First-principles data

r²SCAN gives TiTaWRh (F-43m) a real part of the dielectric constant at a wavelength of 633 nm of 19 and an ε″(633 nm) of 39. r²SCAN predicts that Ac2Zn6Si3 (P-62m) has a real part of the dielectric constant at a wavelength of 633 nm of 14 and an ε″(633 nm) of 33.